Computed values

We ran PET-MAD-S 1.6+D3(BJ) (machine-learned potential) on H8N2ClF in F-43m and found that its enthalpy of formation is -0.76 eV/atom.